Computed values

| crystal | space group | case | functional | remark | result |
|---|---|---|---|---|---|
| trigonal C<sub>2</sub>Hf<sub>2</sub>TiW<sub>3</sub> | P3m1, no. 156 | +2.25% biaxial strain parallel to (0001), zero out-of-plane strain | PET-OMat-S (machine-learned potential) | - | E<sub>strain</sub> 19.34 meV/atom; ⟨σ<sub>∥</sub>⟩ (tension positive) 8.662 GPa |
| tetragonal InMg<sub>5</sub>Ni | P4/mmm, no. 123 | +1.5% (001) biaxial strain | TPSS | doubtful | E<sub>strain</sub> 1.296 meV/atom |
| CsRbLi2Br4 | Imm2 | +2.4% shear strain between [100] and [010] | DFT-r2SCAN | - | E<sub>strain</sub> 0.325 meV/atom; tangential stress 0.134 GPa |
| tetragonal Ag<sub>7</sub>Cu | P4/mmm, no. 123 | +1% (110) biaxial strain | MACE-MPA-0 (machine-learned potential) | - | E<sub>strain</sub> 0.769 meV/atom; ⟨σ<sub>∥</sub>⟩ (tension positive) 0.686 GPa |